First-principles data

interstitial H near the interface of SiO2 on Si(110), 0.1 Å into the Si from interface 2, bonded to 2 Si at charge +1, bonded to 1 Si at charge -1 / TASK (remark: one site in one model; a metastable level in HSE06; the same calculation in HSE06 missed its lab check) / ε(0/-1) − E_VBM, Si 0.35 eV
HfO2/SiO2 on Si(110), Si dangling bond (backed by three Si, a centre of the Pb family) near the interface, 0.9 Å into the Si from interface 1, the upper (110) face of Si against SiO2 / HSE06 (remark: one site in one model; one charge is only metastable; this method failed its lab check) / ε(0/-1) − E_VBM, Si 1.26 eV / E_c − E(0/-1), Si -0.13 eV / thermodynamic charge-state transition energy (0/-1) measured from the valence band top of amorphous SiO2 4.80 eV / energy from the 0/-1 transition level up to the amorphous SiO2 CBM 2.67 eV / thermodynamic charge-state transition energy (0/-1) measured from the valence band top of amorphous HfO2 4.11 eV / energy from the 0/-1 transition level up to the amorphous HfO2 CBM 1.44 eV